Simulation summary

Task: estimate the LAK on r2SCAN geometries result for a Zn atom (neighbours O at 1.90, 1.94, 1.94 and 2.02 Å; nearest metal Zn at 3.07 Å; 2.49 Å from the defect) at interstitial H (charge +1; as a hydroxyl; nearest metals Zn at 2.5 Å, Zn at 2.6 Å, Zn at 2.6 Å, Zn at 2.9 Å and Zn at 3.0 Å) in amorphous 1:1:2 indium-gallium-zinc oxide (remark: such values missed their lab check; a learned potential made the glass; includes a lasting rearrangement of the glass).
Answer: ⁶⁷Zn C_Q 17.2 MHz and EFG asymmetry parameter η 0.16

Task: estimate the LAK on r2SCAN geometries result for an O atom (bonded to 2 Ga and 1 Zn; 3.09 Å from the defect) at an O vacancy holding one H (charge +1; as H on metal; the missing O was bonded to 1 In, 1 Ga and 1 Zn; nearest metals Ga at 1.8 Å, Zn at 1.9 Å, In at 2.2 Å, Zn at 3.2 Å and Ga at 3.2 Å) in amorphous phase of InGaZnO₄ (270 K/ps quench) (remark: such values missed their lab check; a learned potential made the glass).
Answer: ¹⁷O quadrupolar coupling constant C_Q 3.63 MHz

Task: estimate the scalar-relativistic CCSD(T) result for an isolated pair of neutral Ca and Bi atoms (lowest electronic state found, head-on collision, by centre-of-mass energy) (remark: not checked against measurements).
Answer: turning-point distance for a collision energy of 300 eV 0.905 Å, turning-point distance for a collision energy of 1000 eV 0.650 Å and turning-point distance for a collision energy of 3000 eV 0.4564 Å

Task: estimate the transition-state theory on rev-vdW-DF2//r2SCAN+rVV10 result for the reaction Si(OH)(OtBu)3 → Si(OtBu)3* + OH* (Si(OH)(OtBu)3 = tris(tert-butoxy)(hydroxy)silane) on pristine Ru(0001) (lateral cell area 1.01 nm², under 10 Pa of gas) (remark: this method missed its lab check on sticking probabilities; a lower path may exist; crowded by its periodic images; the product can fall back, so it assumes a further step that takes 1 s; with estimated vibrations).
Answer: log10 of the net rate per site in s⁻¹ at 150 °C, ignoring competing reactions 0.2, log10 of the net rate per site in s⁻¹ at 250 °C, ignoring competing reactions -0.8, log10 of the net rate per site in s⁻¹ at 350 °C, ignoring competing reactions -3.2 and log10 of the net rate per site in s⁻¹ at 450 °C, ignoring competing reactions -4.9

Q: What does binary-encounter-Bethe (BEB) theory on Hartree-Fock orbitals with an ωB97M-V threshold give for gaseous Re(NMe2) (name: (dimethylamido)rhenium) (remark: not checked against measurements; Hartree-Fock's electronic state may differ from DFT's)?
A: The 8 eV total electron ionisation (EI) cross-section is 0.296 Å², the 10 eV total electron ionisation (EI) cross-section is 1.04 Å², the 12 eV total electron ionisation (EI) cross-section is 1.94 Å², the 15 eV total electron ionisation (EI) cross-section is 3.48 Å², the 20 eV total electron ionisation (EI) cross-section is 6.31 Å² and the 30 eV total electron ionisation (EI) cross-section is 10.1 Å².

Q: What does HSE give for nitrogen incorporated in place of oxygen in an amorphous In-Zn-O network (In-to-Zn ratio of 1 to 5) (site mean) (remark: a learned potential made the glass; not checked against measurements, and a related check on crystals missed; the RPA puts such levels lower in energy)?
A: The charge-state transition level (−1/+1) under the CBM is 0.59 eV.

Q: What does ωB97M-V//r2SCAN+rVV10 give for the reaction CH3* + H* → CH2* + H2(g) (elimination from an adsorbed fragment; the group's H leaves with the other site's H) at two neighbouring top atoms (Ga-CH3 and Ga-H) on otherwise H-covered GaN(0001) (H on three top atoms in four, 1.05 nm² cell) (remark: not checked against measurements)?
A: The activation energy is 2.68 eV and the activation energy of the reverse reaction starting from the adsorbed products is 0.76 eV.

Q: What does ωB97X-D3(BJ) give for the reactant-side complex (gas-phase protolysis, SiH₂Cl₂ + N₂H₄ → SiHCl₂NHNH₂ + H₂) (spin singlet)?
A: The silicon–hydrogen distance for the bond that the reaction cleaves is 1.48 Å, the Si–H Mayer BO (bond cleaved in the reaction) is 0.93, the hydrogen–nitrogen distance for the bond that the reaction cleaves is 1.02 Å, the H–N Mayer BO (bond cleaved in the reaction) is 0.96, the Si-N internuclear distance for the bond formed in going from reactants to products is 2.28 Å and the Si-N Mayer bond order (bond formed by the reaction) is 0.37.

Q: What does harmonic transition-state theory on RPBE//rev-vdW-DF2 give for CH₃Cl* dissociation to CH₃* + Cl* at the (111) surface of molybdenum?
A: The decadic logarithm of the forward rate coefficient in s⁻¹ at 200 °C is 6.4, the decadic logarithm of the forward rate coefficient in s⁻¹ at 300 °C is 7.4, the decadic logarithm of the forward rate coefficient in s⁻¹ at 400 °C is 8.1, the 300 °C reverse rate constant per site at unit coverages, log10(k/s⁻¹) is -10.3 and the base-10 logarithm of the reactive sticking coefficient at 300 °C is -6.7.

Q: What does GGA-PBEsol give for the band of the N-H stretch of hydrogen-bonded NH bonded to Hf and Si (one mode per cell) at the reacting site after the step N-H* + HfCp(NMe2)3 → N-Hf(C5H5)(NMe2)2* + HNMe2 on (0001) face of beta-Si₃N₄ carrying 6.0 NH₂ sites and 6.0 NH sites per nm² (computational cell 1.5 nm² in area) (remark: not checked against measurements; the product may have lower forms; rough, from few k-points)?
A: The in-plane IR intensity per cell (x + y) is 540 km/mol.

Q: What does optB88-vdW//rev-vdW-DF2 give for the reaction CH3NH* → CH3N* + H* on Si/Ti-terminated C54-TiSi2(131) (axes a < b < c) (remark: the same calculation in rev-vdW-DF2 missed its lab check)?
A: The transition-state energy relative to the adsorbed reactant is 1.08 eV.

Task: estimate the transition-state theory on optB88-vdW//r2SCAN+rVV10 result for the reaction O-H* + SiH2(NEt2)2 → O-SiH2(NEt2)* + HNEt2 (SiH2(NEt2)2 = bis(diethylamino)silane) on a-SiO₂ with a surface OH coverage of 4.1 per nm² (lateral cell area 1.45 nm², under 10 Pa of gas) (remark: r2SCAN+rVV10 missed its lab check on sticking probabilities; one patch of a glass that a learned potential made; the reference surface relaxed to a lower form; the slab has a lower form).
Answer: log10 of the net rate per site in s⁻¹ at 150 °C, ignoring competing reactions 4.3, log10 of the net rate per site in s⁻¹ at 250 °C, ignoring competing reactions 4.2, log10 of the net rate per site in s⁻¹ at 350 °C, ignoring competing reactions 3.9 and log10 of the net rate per site in s⁻¹ at 450 °C, ignoring competing reactions 3.1

Q: What does HSE06 on r2SCAN geometries give for an O atom (of a hydroxyl; neighbours In at 2.18 Å (which has 6 O), In at 2.23 Å (5 O), In at 2.36 Å (6 O); H at 0.984 Å; 0.98 Å from the defect) at interstitial H (charge +1; as a hydroxyl; nearest metals In at 2.5 Å, In at 2.6 Å, In at 2.9 Å, In at 3.1 Å and In at 3.3 Å) in amorphous In2O3 (remark: such values missed their lab check; a learned potential made the glass; the structure isn't a minimum in HSE06)?
A: The ¹⁷O quadrupolar coupling constant C_Q is -5.84 MHz and the EFG asymmetry parameter η is 0.81.

Q: What does HSE give for As on Si's site in diamond cubic Si in Fd-3m (remark: a further charge may be stable; this method missed its lab check)?
A: The maximum stable charge state is 1 e and the lowest value of q among the stable charge states is 0.00 e.

Q: What does B3LYP-D4/C-PCM give for the first transition state in the aqueous oxidation of the Si-Si bond of SiH2(OH)-Si(OH)3 (a cluster model of silicon) by HO2⁻ (3 further explicit waters, etchant at 1 mol/L, multistep oxidation; at this point: Si-O forms and H transfer)?
A: The interatomic distance r(Si-Si) for the bond to the departing group is 2.342 Å, the imaginary frequency magnitude is 707 cm-1, the length of the forming Si–O bond is 2.514 Å and the ∠(forming bond, bond to LG) is 78 deg.

Task: estimate the optB88-vdW//r2SCAN+rVV10 result for the reaction C6H6O3P* + H* → C6H6 + HO3P* at a full inhibitor layer of phenylphosphonic acid (bound by PhPO3H2 + OH* → PC6H6O3* + H2O; 3.6 per nm²) on amorphous Al2O3 with 7.2 OH per nm² (1.11 nm² cell) (remark: r2SCAN+rVV10 missed its lab check on layers' densities and losses; a higher saddle may lie on the way; one patch of a glass that a learned potential made; the slab has a lower form).
Answer: activation barrier 2.78 eV

Task: estimate the r²SCAN result for an O atom (bonded to 1 In, 1 Ga and 2 Zn; 3.18 Å from the defect) at interstitial H (charge -1; as H on metal; nearest metals In at 1.8 Å, Ga at 2.2 Å, Zn at 2.3 Å, In at 3.1 Å and In at 3.3 Å) in amorphous 3:1:2 indium-gallium-zinc oxide (remark: such values missed their lab check; a learned potential made the glass; usually not the lowest form at this charge).
Answer: ¹⁷O quadrupolar coupling constant C_Q 2.52 MHz and EFG asymmetry parameter η 0.88

Task: estimate the r2SCAN+rVV10 result for a single Ti atom on free-standing graphene with an N-doped divacancy (4 rim C atoms replaced by N) (where the adatom comes to rest) (remark: this method missed its lab check).
Answer: out-of-plane distance from the center plane of the sheet 0.63 Å

Q: What does LAK on r2SCAN geometries give for a Zn atom (neighbours O at 1.91, 1.91 and 1.92 Å; H at 1.80 Å; nearest metal Zn at 2.84 Å; 1.8 Å from the defect) at an O vacancy holding two H (charge +1; as two H on metals; the missing O was bonded to 1 In and 3 Zn; nearest metals In at 1.9 Å, Zn at 2.1 Å, Zn at 2.2 Å, Zn at 2.4 Å and In at 3.3 Å) in amorphous In-Zn-O with In:Zn = 1:3 (remark: a learned potential made the glass; the structure isn't a minimum in HSE06; the isotropic part lacks core polarization; this form is never the stable one in HSE06)?
A: The ⁶⁷Zn isotropic hyperfine parameter A_iso is -32.0 MHz, the ⁶⁷Zn hyperfine tensor eigenvalue closest to zero is -18.6 MHz, the intermediate-magnitude principal value of the ⁶⁷Zn hyperfine tensor is -34.2 MHz and the ⁶⁷Zn hyperfine coupling Azz (largest-magnitude principal value) is -43.3 MHz.

Q: What does HISS give for missing O atom near the interface of amorphous Al₂O₃ with amorphous InGaZnO₄ (site with 1 Ga and 2 In neighbors in amorphous InGaZnO₄, 1.5 Å away from interface 1) (remark: one site in one model; a metastable level in HSE06; the glass itself may hold the carrier; a nearby site is lower; a lower state of another sort isn't counted; the carrier is trapped on other atoms nearby; a lower structure may be missing; the same calculation in HSE06 missed its lab check)?
A: The trap energy ET − EV for the +2/+1 transition, with respect to the a-InGaZnO₄ valence band is 3.46 eV.

Q: What does RPBE//rev-vdW-DF2 give for TiHNCl adsorbed on the N/Ti-terminated TiN(100) surface (remark: the same calculation in rev-vdW-DF2 missed its lab check)?
A: The formation energy relative to Ti(s), HCl(g), NH₃(g) and H₂(g) is -1.81 eV.

Q: What does r2SCAN + T-matrix and Boltzmann transport give for a substitutional Br dopant (Br_C) in C (carbon) in #227 (q = +1, n_def = 1 × 10²⁰ cm⁻³, no scattering by free carriers) (remark: this method missed its lab check on dopants that give free carriers)?
A: The mean phonon scattering rate at 4 THz due solely to defect-induced IFC changes is 1.6 ns⁻¹, the mean phonon scattering rate at 6 THz due solely to defect-induced IFC changes is 10 ns⁻¹, the mean phonon scattering rate at 8 THz due solely to defect-induced IFC changes is 49 ns⁻¹, the mean phonon scattering rate at 12 THz due solely to defect-induced IFC changes is 260 ns⁻¹, the mean phonon scattering rate at 16 THz due solely to defect-induced IFC changes is 140 ns⁻¹ and the mean phonon scattering rate at 24 THz due solely to defect-induced IFC changes is 120 ns⁻¹.

Q: What does PBE0-D3(BJ) give for the gas-phase reaction BH2(NH2) → BH2 + NH2?
A: The d(B-N) to the leaving ligand in the reactant is 1.385 Å, the sum of Wiberg-Mayer bond orders to the leaving ligand is 1.49, the reciprocal of the compliance constant of the bond that breaks is 692 N/m, the q_Bader(leaving ligand) in the reactant is -0.71 e and the bond snapping energy (electronic, unrelaxed fragments) is 622 kJ mol⁻¹.

Task: estimate the transition-state theory on ωB97M(2)//PBE0-D3(BJ) result for the gas-phase reaction PEt3 + NH3 → PEt2(NH2) + C2H6 (remark: not checked against measurements; the barrier from the reactants' complex may be much higher).
Answer: log10 of the rate per molecule in s⁻¹ at a co-reactant partial pressure of 100 Pa and 200 °C -30.1, log10 of the rate per molecule in s⁻¹ at a co-reactant partial pressure of 100 Pa and 300 °C -24.4 and log10 of the rate per molecule in s⁻¹ at a co-reactant partial pressure of 100 Pa and 400 °C -20.3